We ran WC+SOC on Cu₂PdTe₆ in P3̄1m and found that its density of states N(E) averaged over approximately E_F ± 0.2 eV is 0.552 states/eV per atom.

When PtVSSe₃ in P3m1 (fixed TaPtSSe₃ cell) is calculated with r2SCAN+D3(BJ), the density of states N(E) averaged over approximately E_F ± 0.2 eV is 0.439 states/eV per atom, the degree of spin polarisation around E_F is 62.59 % and the highest spin magnetic moment among all atomic sites is 1.411 μ_B.

When HgCd₃Te₄ in Pm3̄m is calculated with MS-PBEl, the density of states N(E) averaged over approximately E_F ± 0.2 eV is 0.429 states/eV per atom.

When β-manganese monoboride (ε_biax = +1.5% in the (010) plane, all other strains zero) is calculated with r2SCAN-L, the density of states N(E) averaged over approximately E_F ± 0.2 eV is 0.328 states/eV per atom, the degree of spin polarisation around E_F is 13.70 % and the highest spin magnetic moment among all atomic sites is 2.189 μ_B.

When Fe₄HfSrGe₄ in C2/m is calculated with GGA-PBEsol, the density of states N(E) averaged over approximately E_F ± 0.2 eV is 0.649 states/eV per atom, the degree of spin polarisation around E_F is -1.87 % and the highest spin magnetic moment among all atomic sites is 1.894 μ_B.

When Hg3CdS2Se2 in R-3m is calculated with r2SCAN-L, the density of states N(E) averaged over approximately E_F ± 0.2 eV is 0.443 states/eV per atom.

We ran GGA-PBEsol on Mn2SeTe in Pmmn (+3% biaxial strain in the (001) plane, other dimensions held) (remark: not the ground state) and found that its density of states N(E) averaged over approximately E_F ± 0.2 eV is 0.627 states/eV per atom, its degree of spin polarisation around E_F is -24.01 %, its highest spin magnetic moment among all atomic sites is 3.953 μ_B, its strain energy per atom is 12.60 meV per atom and its half-trace of the in-plane stress tensor (compression negative) is 3.535 GPa.

When PtNi3Ge2 in P4mm is calculated with HSE06, the density of states N(E) averaged over approximately E_F ± 0.2 eV is 0.133 states/eV per atom.

When HgCdS₂ in P4/mmm is calculated with MN12-L, the density of states N(E) averaged over approximately E_F ± 0.2 eV is 0.232 states/eV per atom and the ⟨v_F⟩ is 4.919 10⁵ m/s.

When MnP₂Se₂ in P3̄m1 is calculated with rev-vdW-DF2, the density of states N(E) averaged over approximately E_F ± 0.2 eV is 0.593 states/eV per atom, the highest spin magnetic moment among all atomic sites is 2.152 μ_B, the MAE (positive for easy axis) is -0.098 meV per atom, the uniaxial magnetocrystalline anisotropy constant K_u (positive for easy axis) is -0.801 MJ/m³ and the orbital magnetic moment μ_L of the most magnetic species is 0.020 μ_B.

We ran r²SCAN on MgCaSb in I4/mmm (-3% strain along [001], no Poisson relaxation) and found that its density of states N(E) averaged over approximately E_F ± 0.2 eV is 0.210 states/eV per atom, its strain energy per atom is 8.197 meV per atom and its uniaxial stress σ (positive in tension) is -3.350 GPa.

When IrFeYSi₂ in I4̄m2 (biaxial ε_∥ = +1%, (001) plane) is calculated with optB88-vdW, the density of states N(E) averaged over approximately E_F ± 0.2 eV is 0.422 states/eV per atom.

We ran HISS on Ni₃Pt₄W₂ in C2/m and found that its density of states N(E) averaged over approximately E_F ± 0.2 eV is 0.335 states/eV per atom.

We ran WC on NiW₇ in Im3̄m and found that its density of states N(E) averaged over approximately E_F ± 0.2 eV is 0.671 states/eV per atom.

When Ir₆VTi in P6̄m2 is calculated with r²SCAN, the density of states N(E) averaged over approximately E_F ± 0.2 eV is 0.530 states/eV per atom.

When Ca2LaPt2PdSn3 in Amm2 is calculated with LDA, the density of states N(E) averaged over approximately E_F ± 0.2 eV is 0.513 states/eV per atom.